First-principles data

GGA-PBEsol run on GeSi2O6 [C222, no. 21], -2.25% equibiaxial strain in (001), other strain components zero (remark: doubtful) finished: shortest distance from Ge to its first shell of neighbours = 1.717 Å, longest distance from Ge to its first shell of neighbours = 1.717 Å
HSE run on ScN [F-43m], on the lattice of InN finished: calculated band gap = 3.60 eV; vs measured: unstrained ScN (Fm-3m): band gap = 0.9 eV